Simulation summary

The Ni-P complex formed by replacing two Cu atoms with one Ni and one P in Cu (Fm-3m) (108-site supercell, pair separation 4.39 Å, lattice-site separation 4.37 Å, 2 common host neighbors) was studied in r²SCAN, where its shortest P-Cu distance equals 2.52 Å and its displacement of P off the lattice site equals 0.01 Å.